First-principles data

formula; symmetry; system; functional; surface energy γ [J m-2]
(010) Ti₂W surface; P2₁/m, no. 11; 6.7 Å film; DFT-PBEsol; 2.34
(100) La₄Ag₃Sn surface; I4/mmm, no. 139; 13.5 Å film; DFT-r2SCAN; 0.79